First-principles data

Task: estimate the HSE result for the Li interstitial next to N replacing O in monoclinic hafnium(IV) oxide (remark: N_O–Li_i(+5) may not be converged).
Answer: transition level above valence band (+5/+3) 1.32 eV and transition level below conduction band (+5/+3) 4.37 eV